Formula & Symmetry & System & Theory & Minimum Ti–Ti nearest-neighbor distance [angstrom] & Minimum Ti–Si nearest-neighbor distance [angstrom] & Minimum Si–Si nearest-neighbor distance [angstrom] \\
\hline
titanium disilicide & Cmcm, #63 & site-exchange disorder, long-range order parameter S = 0.75, with 1 fully ordered and 0 fully disordered & GGA-PBEsol & 2.51 & 2.44 & 2.31 \\